- Na<sub>2</sub>HfSnSe<sub>4</sub> in P2/m, #10: r2SCAN+rVV10 principal EFG component V<sub>zz</sub> at the Hf site -16.1 ×10²¹ V/m², Hf-site field-gradient asymmetry parameter 0.16, unsigned quadrupole coupling constant (QCC) of Hf 1311 MHz, frequency of the uppermost Hf NQR line 280 MHz, principal EFG component V<sub>zz</sub> at the Sn site 2.50 ×10²¹ V/m², Sn-site field-gradient asymmetry parameter 0.07